Simulation summary

When a neutral Cdᵢ center in Cd₃SSeTe (space group P3m1) (supercell of 36 atoms) is calculated with DFT-PBE, the maximum displacement of a host atom from its unrelaxed position is 0.163 Å.
When a neutral Oᵢ center in LiNbO3-type LiTaO₃ (supercell of 40 atoms) is calculated with DFT-PBE, the maximum displacement of a host atom from its unrelaxed position is 0.783 Å.
We ran DFT (LDA) on a neutral Fᵢ center in CdZnO₂ (space group P4̄m2) (supercell of 32 atoms) and found that its maximum displacement of a host atom from its unrelaxed position is 1.518 Å.
When a neutral C vacancy (site 2 of 3) in SiC (space group P3m1) (24-atom cell) is calculated with DFT-PBE, the maximum displacement of a host atom from its unrelaxed position is 0.256 Å.